Computed values

* Ca2 Pd1 Si3 Zn4 [P-4m2, #115], Cd incorporated on the Ca sublattice, substitution level 1/8: PBEsol density of states within about 0.4 eV of the Fermi level 0.310 states/eV per atom